Computed values

A B-on-C substitution adjacent to a P-on-C substitution in 4H-CSi (4H polytype, charge +1, spin 1/2, on the quasi-cubic site of C and the quasi-cubic site of C, about C1 symmetry, nucleus: Si with 2 C at 1.84 to 1.85 Å, 1 B at 1.93 Å and 1 P at 2.17 Å, 1.93 Å from the atom with the most spin) was studied in r²SCAN on HSE06 geometries (remark: the isotropic part lacks core polarization), where its ²⁹Si isotropic hyperfine coupling constant equals -20.4 MHz and its b(²⁹Si) (A∥ = a + 2b) equals -7.75 MHz. Within r²SCAN on HSE06 geometries, a substitutional Ga dopant adjacent to a substitutional S dopant in diamond cubic Si (charge 0, spin 1/2, about C3v symmetry, nucleus: Si with 4 Si at 2.35 to 2.36 Å, 3.86 Å from the atom with the most spin, mean of 3 alike) (remark: probably depends on the cell's size; the isotropic part lacks core polarization) is found to have a ²⁹Si isotropic hyperfine coupling constant of -11.2 MHz and a b(²⁹Si) (A∥ = a + 2b) of -0.72 MHz. Within PBEsol on HSE06 geometries, a C-on-Si substitution adjacent to a Ge-on-Si substitution in β-N₄Si₃ (charge -1, spin 1/2, about C1 symmetry, nucleus: Si with 4 N at 1.73 to 1.75 Å, 2.71 Å from the atom with the most spin) (remark: the isotropic part lacks core polarization) is found to have a ²⁹Si isotropic hyperfine coupling constant of -22.3 MHz and a b(²⁹Si) (A∥ = a + 2b) of -2.14 MHz. Within PBEsol on HSE06 geometries, a Si-on-Hf antisite defect adjacent to a Hf vacancy defect in hafnon (HfO₄Si) (charge -1, spin 1/2, about C1 symmetry, nucleus: Si with 4 O at 1.61 to 1.70 Å, 1.7 Å from the atom with the most spin) (remark: the isotropic part lacks core polarization) is found to have a ²⁹Si isotropic hyperfine coupling constant of 26.8 MHz and a b(²⁹Si) (A∥ = a + 2b) of -0.68 MHz. Hf on Si's site next to Zr on Si's site in α-quartz SiO2 (P3221) (charge +1, spin 1/2, about C1 symmetry, nucleus: Si with 4 O at 1.61 Å, 4.21 Å from the atom with the most spin) was studied in PBEsol on HSE06 geometries (remark: the isotropic part lacks core polarization), where its ²⁹Si isotropic hyperfine coupling constant equals -0.13 MHz and its b(²⁹Si) (A∥ = a + 2b) equals -0.27 MHz. Within r²SCAN on HSE06 geometries, an Au-on-Si substitution in zinc-blende GeSi (an ordered alloy, charge +1, spin 1, about C1 symmetry, nucleus: Si with 4 Ge at 2.39 to 2.40 Å, 3.96 Å from the atom with the most spin) (remark: the ground state is unsure; the isotropic part lacks core polarization) is found to have a ²⁹Si isotropic hyperfine coupling constant of -6.87 MHz and a b(²⁹Si) (A∥ = a + 2b) of -1.96 MHz.